Calculated properties

Q: What does PET-OMAD-S+D3(BJ) (machine-learned potential) give for Be2BrCl3 (space group Cm)?
A: The G_VRH is 7.77 GPa, the Hill Young's modulus EH is 19.36 GPa, the ω_max(Γ) of the simulation cell is 681.9 cm-1, the formation energy referenced to the Ibam phases of BeCl₂ and BeBr₂ is 1.878 meV/atom and the Hill-averaged Poisson ratio is 0.246.

Task: estimate the PET-MAD-S 1.6 (machine-learned potential) result for Cd₂HgSeTe₂ (space group P3m1).
Answer: G_VRH 11.89 GPa, Hill Young's modulus EH 32.50 GPa, c11 60.72 GPa, c12 31.78 GPa, c13 28.87 GPa and c33 66.83 GPa

Task: estimate the PET-OMat-S (machine-learned potential) result for Mg₃Sn (space group P6₃/mmc).
Answer: G_VRH 14.18 GPa, Hill Young's modulus EH 38.19 GPa, c11 64.14 GPa, c12 34.55 GPa, c13 27.63 GPa and c33 66.38 GPa

Task: estimate the PET-MAD-S 1.6 (machine-learned potential) result for Ta₃W₃C₅ (space group Cm).
Answer: G_VRH 149.5 GPa, Hill Young's modulus EH 386.9 GPa, ω_max(Γ) of the simulation cell 682.5 cm-1, Hill-averaged Poisson ratio 0.294, longitudinal sound velocity vl (polycrystalline) 5.762 km s⁻¹ and polycrystalline transverse sound velocity 3.114 km s⁻¹